Computed values

Within r2SCAN meta-GGA, Zr4PtCu [P2/m] is found to have a density of states within about 0.4 eV of the Fermi energy of 0.700 states/eV per atom.

Within DFT (PBEsol), Al incorporated on the Mg sublattice (Al_Mg) (9-fold site) in Mg2AuGa2 [C2/m] (1/12 substitution) is found to have a density of states within about 0.4 eV of the Fermi energy of 0.300 states/eV per atom.

A neutral Mg vacancy in MgPd5Te [P4/mmm] (28-atom cell) was studied in mBEEF, where its density of states within about 0.4 eV of the Fermi energy equals 0.384 states/eV per atom.

hexagonal GaTe was studied in r2SCAN+D3(BJ), where its density of states within about 0.4 eV of the Fermi energy equals 0.019 states/eV per atom.

Within BLYP, Ca2Zn3InGa4 [C222] is found to have a density of states within about 0.4 eV of the Fermi energy of 0.308 states/eV per atom.

Within r2SCAN meta-GGA, Y5Ir2Pb [Fmmm] is found to have a density of states within about 0.4 eV of the Fermi energy of 0.884 states/eV per atom.

Within DFT (PBEsol), YCu6Ge2 [P4/mmm] is found to have a density of states within about 0.4 eV of the Fermi energy of 0.323 states/eV per atom.

Within r2SCAN+rVV10, CoPt3 [Pm-3m] is found to have a density of states within about 0.4 eV of the Fermi energy of 0.791 states/eV per atom, a spin polarisation near the Fermi level of -18.24 % and a highest spin magnetic moment among all atomic sites of 2.273 μ_B. Experiment gives it an ordered moment of 1.64 μB (Cu3Au type, for Co, atomically ordered).

Within r2SCAN meta-GGA, Sb incorporated on the As sublattice (Sb_As) (site 2 of 2) in Y8GeAs4S3 [R-3m] (1/8 substitution) is found to have a density of states within about 0.4 eV of the Fermi energy of 0.227 states/eV per atom.

Ti incorporated on the Nb sublattice (Ti_Nb) in Nb3S4 [P63/m] (1/12 substitution) was studied in r2SCAN meta-GGA, where its density of states within about 0.4 eV of the Fermi energy equals 0.375 states/eV per atom.

Re incorporated on the Si sublattice (Re_Si) (site 2 of 2) in palladosilicide (Pd2Si) (16.7% Re-doped) was studied in DFT (PBEsol), where its density of states within about 0.4 eV of the Fermi energy equals 0.413 states/eV per atom.

Pd incorporated on the Ru sublattice (Pd_Ru) in SrRu2GeP [I4mm] (1/10 substitution) was studied in r2SCAN meta-GGA, where its density of states within about 0.4 eV of the Fermi energy equals 0.358 states/eV per atom.

Bi substituting for Nb in Nb3In [Pm-3n] (1 in 24) was studied in DFT (PBEsol), where its density of states within about 0.4 eV of the Fermi energy equals 1.053 states/eV per atom.

Ti6In2N [P-3m1] was studied in HSE06 hybrid DFT, where its density of states within about 0.4 eV of the Fermi energy equals 0.737 states/eV per atom.

Within HSE06 hybrid DFT, a neutral Co vacancy defect (Vac_Co) in MgLa2CoC [P4/mmm] (calculated in a cell of 30 atoms) is found to have a density of states within about 0.4 eV of the Fermi energy of 0.545 states/eV per atom.

Neutral Zn on the La site (Zn_La) in BaLa2Zn3 [P4/mmm] (calculated in a cell of 24 atoms) was studied in HSE06 hybrid DFT, where its density of states within about 0.4 eV of the Fermi energy equals 0.729 states/eV per atom.